Q: What does one-shot HSE06 on r²SCAN+rVV10 orbitals and geometries give for a polar o-phase (Pca21) Hf<sub>0.5</sub>Zr<sub>0.5</sub>O<sub>2</sub> (100) film with 6 layers of metal ions and vacuum on both sides (polar axis c, Hf and Zr in alternate planes, 1×2 cell, bare, doped with 2 N for O and 1 O vacancy per 51 Å² cell, dopants in the outermost cation layer at the face with the lower vacuum level before doping) (remark: not checked against measurements; the doped film is only metastable)?
A: The solution energy (taking up NH3 and giving off H2O) is 2.543 eV per N.

Task: estimate the LDA on r²SCAN+rVV10 geometries result for a free-standing (-111) slab of monoclinic (P21/c) HfO<sub>2</sub> with 6 cation layers (bare, doped with 2 N for O and 1 O vacancy per 44 Å² cell, dopants in the second cation layer) (remark: not checked against measurements).
Answer: solution energy (taking up NH3 and giving off H2O) 3.104 eV per N and change on doping in the vacuum-level step (face near the dopants minus far face) 0.29 eV

Q: What does r²SCAN+rVV10 give for a polar o-phase (Pca21) ZrO<sub>2</sub> (100) film with 6 layers of metal ions and vacuum on both sides (polar axis c, 1×2 cell, bare, doped with 2 N for O and 1 O vacancy per 51 Å² cell, dopants in the middle layers) (remark: not checked against measurements; the doped film is only metastable)?
A: The solution energy (taking up NH3 and giving off H2O) is 3.333 eV per N and the magnitude of the change on doping in the vacuum-level step is 0.15 eV.